PET-OMat-S (machine-learned potential) run on Ag3SiTe4 (space group I-42m) (remark: without LO-TO splitting) finished: highest phonon wavenumber at q = 0 (without LO–TO splitting) = 312 cm-1
MACE-MPA-0 (machine-learned potential) run on YNiSn₂ (space group Cmcm) (remark: without LO-TO splitting) finished: highest phonon wavenumber at q = 0 (without LO–TO splitting) = 263 cm-1
SevenNet-l3i5 (machine-learned potential) run on Fe₄Ir₃Ni (space group I4/mmm) (remark: not the ground state; doubtful: it relaxed to a cell whose proportions differ from the given one's by over 8%; without LO-TO splitting) finished: highest phonon wavenumber at q = 0 (without LO–TO splitting) = 261 cm-1
WC run on WS2, sheet, -0.5% biaxial strain in its plane (remark: without LO-TO splitting) finished: highest phonon wavenumber at q = 0 (without LO–TO splitting) = 438 cm-1
MACE-MPA-0 (machine-learned potential) run on TlLaIn₂Cl₆ (space group R3) (remark: without LO-TO splitting) finished: highest phonon wavenumber at q = 0 (without LO–TO splitting) = 227 cm-1
PET-MAD-S 1.6 (machine-learned potential) run on Cs₂Li₄Ac₂BiSb₃ (space group Cm) (remark: without LO-TO splitting) finished: highest phonon wavenumber at q = 0 (without LO–TO splitting) = 338 cm-1
MACE-MPA-0 (machine-learned potential) run on Fe₆AlGe₂ (space group P6̄2m) (remark: without LO-TO splitting) finished: highest phonon wavenumber at q = 0 (without LO–TO splitting) = 355 cm-1
PET-OMat-S (machine-learned potential) run on CsVCl6 (space group F-43m) (remark: without LO-TO splitting) finished: highest phonon wavenumber at q = 0 (without LO–TO splitting) = 330 cm-1